First-principles data

| crystal | space group | system | theory | E_surf [J/m2] |
|---|---|---|---|---|
| cubic KBH4 | F-43m, #216 | (110)-oriented surface, 9.4 Å thick film | DFT (PBE) | 0.20 |
| M'-TaYO4 | - | (010)-oriented surface, 16.3 Å thick film | SevenNet-l3i5 (machine-learned potential) | 0.59 |